{"compound": "IST", "space_group": "P-3m1, #164", "method": "optB86b-vdW", "electronic DOS in a window of about ±0.2 eV centered on the Fermi energy [states/eV per atom]": 0.316}